Calculated properties

Sc2YN3 in I4/mmm, tetragonal | PET-OMAD-S (machine-learned potential) | lowest ω_opt(Γ) (< 0 if imaginary) 166.0 cm-1
TeSnO4 in Cmmm, orthorhombic | SevenNet-0 (machine-learned potential) | lowest ω_opt(Γ) (< 0 if imaginary) -127.8 cm-1
NiPdIn2 in C2/m, monoclinic | PET-OMat-S (machine-learned potential) | lowest ω_opt(Γ) (< 0 if imaginary) 46.72 cm-1
CoAgZn2 in P4/mmm, tetragonal, +0.5% biaxial strain parallel to (001) | PW91 | lowest ω_opt(Γ) (< 0 if imaginary) 99.21 cm-1
sphalerite zinc telluride, +2.4% biaxial strain parallel to (001) | revPBE+D3(BJ) | lowest ω_opt(Γ) (< 0 if imaginary) 182.8 cm-1
ZnSnO3 (zinc metastannate) in R3m, rhombohedral, +1.2% biaxial strain parallel to (0001) | PET-MAD-S 1.6+D3(BJ) (machine-learned potential) | lowest ω_opt(Γ) (< 0 if imaginary) 129.3 cm-1
Ta3WSi4C8 in I-4m2, tetragonal | PET-OMAD-S (machine-learned potential) | lowest ω_opt(Γ) (< 0 if imaginary) 78.40 cm-1
GaAl2As3 in P3m1, trigonal, +1.2% biaxial strain parallel to (0001) | r2SCAN | lowest ω_opt(Γ) (< 0 if imaginary) 64.67 cm-1
Ba2SeS in P4/mmm, tetragonal, +3.6% biaxial strain parallel to (001) | PBE | lowest ω_opt(Γ) (< 0 if imaginary) 50.29 cm-1
SnSi4C5 in R3m, rhombohedral, at 12 GPa | PET-MAD-S 1.6 (machine-learned potential) | lowest ω_opt(Γ) (< 0 if imaginary) 99.01 cm-1
KAuO2 (potassium aurate) in Cmcm, orthorhombic | PBEsol | lowest ω_opt(Γ) (< 0 if imaginary) 84.00 cm-1 | average electronic part of the relative permittivity 3.584 | directionally averaged long-wavelength refractive index 1.893
L21 TiFe2Sn, -0.5% biaxial strain parallel to (001) | PET-OMAD-S (machine-learned potential) | lowest ω_opt(Γ) (< 0 if imaginary) 228.8 cm-1